a short-circuited Pt(111)/Hf0.5Zr0.5O2(001)/Pt(111) capacitor with a polar Pca2_1 film (8 cation planes thick, ordered alloy, fcc Pt strained to fit the film, abrupt single-domain model, polarization counted from cubic fluorite) was studied in RPBE on r2SCAN+rVV10 geometries (remark: the same calculation in HSE06 missed its lab check; the electrode is strained by up to 5.7%; an electrode reconstructed), where its p-type Schottky barrier with polarisation pointing towards the interface equals 1.33 eV.